We ran rev-vdW-DF2//r2SCAN+rVV10 on the reaction F(g) → F(surface) on Mo(110) with 7.2 × 10¹⁴ F atoms/cm² adsorbed onto its 0.5 ML (2×1) phase of threefold-hollow O (lateral cell area of 1.12 nm²) (remark: r2SCAN+rVV10 missed its lab check; a rebuilt layer, which a real surface needn't reach) and found that its mean reaction energy (from zero up to this coverage) is -4.89 eV.